DFT results

crystal; system; theory; remark; result
free-standing (111) slab of polar orthorhombic (Pca21) ZrO₂ with 3 cation layers; polar along c, added OH⁻/H⁺ ion pairs at 1 per 46 Å² cell, anion on the positive face and cation on the negative; r²SCAN+rVV10; not checked against measurements; "polar displacement at the film center normalized to the bulk value (along the bulk polar direction) 108 %; mid-film cation–anion polar displacement (in-plane magnitude) 0.245 Å; out-of-plane cation displacement relative to the anions at the slab centre (towards the positive face) 0.193 Å"
free-standing (110) slab of polar orthorhombic (Pca21) HfO₂ with 8 cation layers; c-axis polarization, 3 NH₃ added to each side of the slab, in-plane cell area 36 Å²; r²SCAN+rVV10; not checked against measurements; "polar displacement at the film center normalized to the bulk value (along the bulk polar direction) 95 %; mid-film cation–anion polar displacement (in-plane magnitude) 0.272 Å; out-of-plane polar displacement of cations relative to anions at the film centre (magnitude) 0.000 Å"
free-standing (001) slab of polar orthorhombic (Pca21) Hf₀.₅Zr₀.₅O₂ with 6 cation layers; polar axis c, Hf and Zr in alternate planes, with 1 × (O replaced by N on the positive face and O replaced by F on the negative face) per 26 Å² cell; r²SCAN+rVV10; not checked against measurements; "polar displacement at the film center normalized to the bulk value (along the bulk polar direction) 109 %; mid-film cation–anion polar displacement (in-plane magnitude) 0.014 Å; out-of-plane cation displacement relative to the anions at the slab centre (towards the positive face) 0.315 Å"